Calculated properties

formula  case  method  remark  ⁷¹Ga quadrupole coupling C_Q (eQV_zz/h) [MHz]
low-density a-InGaZnO₄ (ρ = 5.53 g/cm³)  Ga atom (bonded to 4 O; 2.61 Å from the defect) at an O vacancy (charge +2; the missing O was bonded to 1 In, 1 Ga and 1 Zn; nearest metals Ga at 2.0 Å, Zn at 2.1 Å, In at 2.3 Å, Ga at 2.6 Å and Ga at 3.3 Å)  LAK on r²SCAN geometries  such values missed their lab check; a learned potential made the glass; includes a lasting rearrangement of the glass  15.5